Simulation summary

When gaseous MoMe3 (name: trimethylmolybdenum) is calculated with B2GP-PLYP-D3(BJ)//ωB97X-D3(BJ) (remark: not checked against measurements), the vertical ionization energy is 7.62 eV, the adiabatic ionization potential is 7.40 eV and the VEA is 0.05 eV.

We ran r2SCAN-D4//ωB97X-D3(BJ) on gaseous Sb(SH)3 (name: tris(sulfanyl)antimony) (remark: not checked against measurements) and found that its vertical ionization energy is 8.78 eV, its adiabatic ionization potential is 8.49 eV, its VEA is 0.17 eV, its EA (adiabatic) is 1.27 eV and its anion vertical detachment energy is 2.57 eV.

When gaseous CoI (name: cobalt monoiodide) is calculated with ωB97M-V//ωB97X-D3(BJ) (remark: not checked against measurements), the vertical ionization energy is 8.39 eV and the adiabatic ionization potential is 8.39 eV.

When gaseous B(OH) (name: hydroxoboron) is calculated with r2SCAN-D4//ωB97X-D3(BJ) (remark: not checked against measurements), the vertical ionization energy is 9.57 eV and the adiabatic ionization potential is 9.35 eV.

We ran r2SCAN-D4//ωB97X-D3(BJ) on gaseous SbH2(iPr) (name: dihydrido(isopropyl)antimony) (remark: not checked against measurements) and found that its vertical ionization energy is 8.66 eV and its adiabatic ionization potential is 8.24 eV.

When gaseous AlMe2(acac) (name: (acetylacetonato)dimethylaluminium) is calculated with r2SCAN-D4//ωB97X-D3(BJ) (remark: not checked against measurements), the vertical ionization energy is 8.08 eV, the adiabatic ionization potential is 7.76 eV, the VEA is 0.35 eV, the EA (adiabatic) is 0.79 eV and the anion vertical detachment energy is 1.03 eV.

We ran ωB97M-V//ωB97X-D3(BJ) on gaseous InMe2(NMe3) (name: dimethyl(trimethylamine)indium) (remark: not checked against measurements) and found that its vertical ionization energy is 5.89 eV, its adiabatic ionization potential is 4.91 eV, its VEA is 0.24 eV, its EA (adiabatic) is 0.83 eV and its anion vertical detachment energy is 1.22 eV.

We ran ωB97M-V//ωB97X-D3(BJ) on gaseous SnH2Me (name: dihydrido(methyl)tin) (remark: not checked against measurements) and found that its vertical ionization energy is 7.88 eV, its adiabatic ionization potential is 7.07 eV, its VEA is 1.09 eV, its EA (adiabatic) is 1.70 eV and its anion vertical detachment energy is 2.13 eV.

When gaseous ZnCl2(AsH3) (name: (arsine)dichlorozinc) is calculated with ωB97M-V//ωB97X-D3(BJ) (remark: not checked against measurements), the vertical ionization energy is 10.41 eV, the VEA is 0.05 eV, the EA (adiabatic) is 0.92 eV and the anion vertical detachment energy is 2.27 eV.

When gaseous BCl2(O2CH) (name: dichloro(formato)borane) is calculated with CCSD(T)//ωB97X-D3(BJ) (remark: not checked against measurements), the vertical ionization energy is 11.70 eV, the adiabatic ionization potential is 10.74 eV, the EA (adiabatic) is 0.79 eV and the anion vertical detachment energy is 2.59 eV.

When gaseous Sn(O)H (name: hydridooxotin) is calculated with PBE0-D3(BJ)//ωB97X-D3(BJ) (remark: not checked against measurements), the vertical ionization energy is 9.52 eV, the adiabatic ionisation potential (AIP) for forming the rearranged cation is 4.82 eV, the VEA is 2.05 eV, the EA (adiabatic) is 2.18 eV and the anion vertical detachment energy is 2.22 eV.

We ran CCSD(T)//ωB97X-D3(BJ) on gaseous CrO2Cl(NH2) (name: amidochlorodioxochromium) (remark: not checked against measurements; spin-contaminated) and found that its vertical ionization energy is 11.07 eV and its adiabatic ionization potential is 10.64 eV.

We ran r2SCAN-D4//ωB97X-D3(BJ) on gaseous HfH(vinyl)3 (name: hydridotrivinylhafnium) (remark: not checked against measurements) and found that its vertical ionization energy is 9.02 eV, its adiabatic ionisation potential (AIP) for forming the rearranged cation is 6.38 eV, its AEA (anion rearranges) is 0.51 eV and its anion VDE (rearranged anion structure) is 0.78 eV.

When gaseous SeO2 (name: selenium dioxide) is calculated with CCSD(T)//ωB97X-D3(BJ), the vertical ionization energy is 11.96 eV and the EA (adiabatic) is 1.79 eV.

We ran r2SCAN-D4//ωB97X-D3(BJ) on gaseous MoCl2(PMe3) (name: dichloro(trimethylphosphine)molybdenum) (remark: not checked against measurements) and found that its vertical ionization energy is 7.13 eV, its adiabatic ionization potential is 6.66 eV and its VEA is 0.57 eV.

When gaseous SiH3(StBu) (name: (tert-butanethiolato)silane) is calculated with B2GP-PLYP-D3(BJ)//ωB97X-D3(BJ) (remark: not checked against measurements), the vertical ionization energy is 8.86 eV and the adiabatic ionization potential is 8.57 eV.